Calculated properties

RbCsAgAu3P2 (Cm); HSE06 (remark: doubtful: it includes the strain energy of another functional's geometry); formation energy referenced to the I-4m2 phases of RbCsAu4P2 and RbCsAg4P2 -3.857 meV atom⁻¹